Sr2Mo2NO5 in P4/mmm was studied in r2SCAN+rVV10, where its calculated E_g equals 0.00 eV.